Simulation summary

| compound | symmetry | method | volume [Å³ per atom] |
|---|---|---|---|
| LiYRh4 | F-43m | r²SCAN | 16.5 |
| MoRuZn | I4mm | r²SCAN | 14.2 |